DFT results

Within GGA-PBEsol, a (101)-oriented surface of Co5BSi2 (I4/mcm, #140) (7.7 Å film) is found to have a D(E) averaged from about 0.2 eV below to about 0.2 eV above EF of 1.021 states/eV per atom, a spin polarization P close to the Fermi level of -50.08 % and a largest local magnetic moment (spin contribution) of 0.964 Bohr magnetons.
A (10-11)-oriented surface of Pd4W (R-3m, #166) (9.5 Å film) was studied in WC, where its D(E) averaged from about 0.2 eV below to about 0.2 eV above EF equals 1.279 states/eV per atom.
A (100)-oriented surface of Y4SiGeS2 (I-4m2, #119) (11.3 Å film) was studied in r²SCAN+SOC, where its D(E) averaged from about 0.2 eV below to about 0.2 eV above EF equals 0.168 states/eV per atom.
Within r²SCAN, the (001) surface of PtSn4 (P4/nbm) (11.2 Å film) (remark: doubtful) is found to have a D(E) averaged from about 0.2 eV below to about 0.2 eV above EF of 0.379 states/eV per atom.